Formula & Symmetry & Case & Method & Remark & Result \\
\hline
a-SiO2 with 4.1 surface OH sites per nm² & - & band of the C-H stretch of CH bonded to two C and Hf (5 modes per cell) at the reacting site after the step O-H* + (O)2Hf(C5H5)(NMe2)* → (O)3Hf(C5H5)* + HNMe2 (earlier: HfCp(NMe2)3 binds at O-H and loses NMe2 as HNMe2, then the grafted group loses NMe2 as HNMe2 to another O-H), 1.5 nm² cell & GGA-PBEsol & one small patch, and a learned potential made the glass; the product may have lower forms & mean length of the stretching bonds 1.091 Å \\
reaction Ir(EtCp)(chd)* → Ir(cyclo[CH2CHCHCHCHCH])(EtCp)* + H* on Ir(211) precovered with 7.7 O per nm² & - & 1.82 nm² cell, chd: 1,3-cyclohexadiene & harmonic transition-state theory on RPBE//rev-vdW-DF2 & an adsorbate's ring lies on the surface, and has nearly left its metal; a lower path may have been missed; may be too fast, as any rise to the separated fragments isn't counted; the reactant is unbound in this method, so this means little & log10 of the forward rate constant in s⁻¹ (200 °C) 11.6; log10 of the forward rate constant in s⁻¹ (300 °C) 11.9; log10 of the forward rate constant in s⁻¹ (400 °C) 12.1 \\
chlorinated α-Al2O3(0001), with 5.1 terminal Cl and 5.1 bridging OH per nm² & - & recoil ejection of Cl from the surface, kick along the outward normal to the Cl atom, which has 1 Cl-Al bond to the surface and is outermost, 1.37 nm² cell at 0 K, one trajectory after a recoil of 6.463 eV & r²SCAN molecular dynamics & - & gain in potential energy (at 8.8 fs) 1.09 eV; gain in potential energy (at 19.3 fs) 2.56 eV; gain in potential energy (at 31.3 fs) 3.77 eV; gain in potential energy (at 47.8 fs) 4.80 eV; gain in potential energy (at 67.3 fs) 5.32 eV \\
Al2Sc & Fd-3m & freestanding NW (wire axis ∥ [110], D = 1.19 nm), 33 atoms per repeat, as Al22Sc11 & r²SCAN & magnetic here, unlike the bulk, perhaps spuriously & density of states at the Fermi level 0.504 states/(eV atom) \\